At the optB86b-vdW level, Ti₆Ga₂O(111) surface [Fm3̄m] (film thickness 18.5 Å) (remark: doubtful: it includes the strain energy of another functional's geometry) shows a surface formation energy of 2.48 J/m2.
According to PBEsol+D3, SnGaF5 [C2/c] has a calculated largest energy gap near the Fermi level of 3.630 eV and a calculated electronic gap between occupied and empty levels of 3.630 eV.
At the LDA level, Sr₂Cu [I4/mmm] (remark: doubtful: it includes the strain energy of another functional's geometry) shows a ΔEf of 0.07 eV per atom.
According to MS-PBEl, RhAu₂Bi₄ [C2/m] has a density of states N(E) averaged over approximately EF ± 0.4 eV of 0.459 states/eV per atom.
At the PBEsol level, Ag substituting for Ga in L12 Fe3Ga [Pm-3m] (1 in 8) shows a substitutional energy of 2.09 eV.
At the r2SCAN level, GaSb(100) surface [I4̄m2] (film thickness 10.9 Å) shows a density of states N(E) averaged over approximately EF ± 0.2 eV of 0.334 states/eV per atom.
According to TASK, a neutral Sn-on-Ta antisite in Ti₃TaSn₂ [P3̄m1] (54-atom simulation cell) has a density of states N(E) averaged over approximately EF ± 0.4 eV of 0.715 states/eV per atom.
According to r2SCAN, the (010) surface of Nb8Fe [Fmmm] (4.8 Å film) has an E_vac − EF of 3.85 eV.
According to HSEsol, a Bi atom occupying a Nb lattice site (site 3 of 3) in a sheet of Nb₃ReSe₈ (site fraction 1/9) has a total magnetic moment per cell of 1.998 μ_B and a maximum site-projected spin moment of 0.460 μ_B.
According to r2SCAN, a Mo atom occupying a Mg lattice site in AlB2-type MgB₂ [P6/mmm] (site fraction 1/8) has an a-axis length of 3.058 Å, a length of lattice vector c of 3.458 Å, an average of the 12 shortest interatomic distances from the doping site of 2.440 Å and a ΔV/V (per-atom volumes) of -2.095 %.
According to HSEsol, In₂GaAlSe₆(010) surface [C2/c] (film thickness 8.2 Å) (remark: doubtful: it includes the strain energy of another functional's geometry) has a surface formation energy of 0.23 J/m2.
According to SOGGA, Nb₃Cr(110) surface [Fm3̄m] (film thickness 11.2 Å) has a density of states N(E) averaged over approximately EF ± 0.2 eV of 1.172 states/eV per atom.
According to r2SCAN+SOC, a Te atom occupying a Se lattice site in Pb₂Cd₂S₃Se [R3̄m] (site fraction 1/4) (remark: doubtful: it includes the strain energy of another functional's geometry) has a substitutional energy of 0.69 eV.
According to HSE06+D3, Sb₂OSSe [C2/m] has an average interlayer distance d of 5.463 Å.
According to PBEsol, the (110) surface of L10 FeNi [P4/mmm] (8.7 Å film) has a mean distance to the closest neighbouring atom of 2.440 Å, a geometric slab thickness excluding atomic radii of 6.960 Å and a separation of the closest pair of atoms of 2.423 Å.
According to rVV10, a 2D form of 1T-TaS₂ (5 monolayers) has a density of states N(E) averaged over approximately EF ± 0.2 eV of 0.532 states/eV per atom.